Simulation summary

Crystal; Symmetry; Method; Result; experiment
EuCN2; R-3m, #166; hybrid DFT (HSE06); electronic band gap at the HSE06 level 1.81 eV; -
K2Sr3O4; P-3m1, #164; DFT (r2SCAN); net magnetization 0.00 μ_B/atom; -
TlNO2; Amm2, #38; hybrid DFT (HSE06); calculated E_gap 2.17 eV; -
(PCl3)(P4O10); R3, #146; r2SCAN+D4; enthalpy of formation -1.79 eV/atom; -
MnFeCo3; R3m, #160; DFT (r2SCAN); net magnetization 2.36 μ_B/atom; -
Sr2Cu2O5; Ima2, #46; DFT-PBEsol; enthalpy of formation -1.58 eV/atom; -
NiFe(PO4)F; C2/c; PBE+U; net magnetization 0.00 μ_B/atom; -
4H-BaCrO3; P63/mmc; r2SCAN+U; V/N 12.8 Å³ per atom; -
KNaSO4; P3m1, #156; DFT (r2SCAN); enthalpy of formation -2.00 eV/atom; -
CsNbI3; P63/mmc, #194; hybrid DFT (HSE06); "calculated minimum direct energy gap 2.37 eV; ρ 4.89 g/cm³"; -
Sr4Ti2Ge3O10; C2/m, #12; DFT (r2SCAN); enthalpy of formation -2.66 eV/atom; -
CsNi3F12; P-3, #147; r2SCAN+U; calculated minimum direct energy gap 1.09 eV; -
BaSiN2; C2/c; r2SCAN+rVV10; K_0 83 GPa; -
NaTaN2; R-3m, #166; DFT (r2SCAN); enthalpy of formation -1.12 eV/atom; -
filled skutterudite NpFe4P12; -; hybrid DFT (HSE06); calculated E_gap 0.63 eV; -
BaMg2Sb2; P-3m1; r2SCANh; "calculated minimum direct energy gap 2.40 eV; calculated SOC-corrected band gap 1.37 eV; ρ 4.40 g/cm³; signed distance to the hull of all other phases (positive above) -115 meV atom⁻¹"; density 4.47 g/cm³ (Al2CaSi2 type, X-ray density)
HfTc2Sb; Fm-3m, #225; r2SCAN+rVV10; net magnetization 0.00 μ_B/atom; -
WB; Fm-3m, #225; DFT-PBE; "ρ 14.48 g/cm³; cohesive energy of the solid 7.47 eV/atom; electronic DOS g(E_F) 0.52 per eV per atom"; "WB (tetragonal, I41/amd): cohesive energy 7.73 eV per atom (atomization energy from thermochemical data at 298 K); WB (δ, tetragonal, I41/amd): density 15.74 g/cm³ (theoretical density)"
Ca4FeCo(CN)4; C2/m, #12; DFT (r2SCAN); net magnetization 0.21 μ_B/atom; -
KGaCl4; I-4; r2SCAN+rVV10; enthalpy of formation -1.77 eV/atom; -
CrNbI6; P-31m, #162; r2SCAN+rVV10; net magnetization 0.62 μ_B/atom; -
YBi; Pm-3m, #221; DFT (r2SCAN); net magnetization 0.04 μ_B/atom; -
BaYCuMnO5; P4/nmm, #129; hybrid DFT (HSE06); calculated E_gap 1.59 eV; -
KAuF4; I4/mcm, #140; DFT (r2SCAN); "ρ 5.07 g/cm³; signed distance to the hull of all other phases (positive above) -109 meV atom⁻¹; cohesive energy of the solid 3.26 eV/atom"; density 5.07 g/cm³ (KBrF4 type, powder, X-ray density)